Crystal; System; Functional; Remark; Transition level above valence band of Ge (+1/-1) [eV]
interstitial H near the GeO2/Ge(111) interface; d = 2.2 Å from interface 1 into a-GeO2, bonding: 1 O (q = +1), 1 O (q = -1); TASK; "one site in one model; includes a wider rearrangement of the stack; the H stays a proton, with its electrons on the stack's own atoms; the same calculation in HSE06 missed its lab check"; 0.55